| crystal | symmetry | functional | remark | result | experiment |
|---|---|---|---|---|---|
| VRu3 | P63/mmc | HSEsol+SOC | - | density of states within about 0.2 eV of the Fermi level 0.934 states/eV per atom | - |
| MoB2 | P63/mmc | WC | doubtful: it includes the strain energy of another functional's geometry | formation energy -0.5 eV/atom | MoB2 (hexagonal, P6/mmm): formation enthalpy = -96.3 kJ/mol, or -0.333 eV/atom (298 K) |